Calculations on an O atom (bonded to 2 In and 1 Ga at 2.07 to 2.28 Å) in amorphous In-Ga-Zn oxide (In:Ga:Zn = 10:1:1) (defect-free, quenched sample 7) with r2SCAN (remark: such values missed their lab check; a learned potential made the glass) yield a ¹⁷O NMR quadrupolar coupling parameter C_Q of -4.15 MHz and a η_Q of 0.60.

With LAK on r2SCAN geometries, we obtain for an O atom (bonded to 2 In, 1 Ga and 1 Zn; 3.34 Å from the defect) at an O vacancy (charge 0; the missing O was bonded to 4 In; nearest metals In at 2.0 Å, In at 2.1 Å, In at 2.2 Å, In at 2.6 Å and Ga at 3.5 Å) in amorphous oxide with a metal composition of In:Ga:Zn = 3:1:2 (remark: such values missed their lab check; a learned potential made the glass; includes a lasting rearrangement of the glass) a ¹⁷O NMR quadrupolar coupling parameter C_Q of -2.53 MHz.